| formula | symmetry | case | method | remark | result |
|---|---|---|---|---|---|
| monoclinic hafnium dioxide | P21/c | complex formed by silicon replacing hafnium and a lithium interstitial, charge +1, atom: Li with 5 O at 1.90 to 2.08 Å, 1 Si at 2.43 Å and 1 Hf at 2.78 Å, part of the defect | PBEsol ΔSCF on r2SCAN geometries | such values missed their lab check, which had only other elements | Li 1s core-level shift with respect to Li_Hf in the -3 charge state 0.56 eV |
| germanium (Ge) | - | complex formed by a substitutional silicon impurity and a lithium interstitial, at the measured lattice, charge +1, atom: Li with 9 Ge at 2.53 to 2.85 Å and 1 Si at 2.86 Å, part of the defect | r2SCAN ΔSCF | such values missed their lab check, which had only other elements; one k-point can split like atoms by about 0.3 eV | ΔE_B(Li 1s) relative to Li_i (q = +1) -0.02 eV; initial-state contribution to the Li 1s core-level shift relative to interstitial Li in charge state +1 -0.01 eV; final-state contribution to the Li 1s core-level shift relative to interstitial Li in charge state +1 -0.01 eV |